Computed values

r²SCAN+D3(BJ) run on In2Al2N3Sb [P3m1], at 1 GPa finished: calculated E_gap = 0.0 eV
PBE run on orthorhombic TeMoO6 [Pmm2, #25] finished: mean atomic volume = 14 Å^3/atom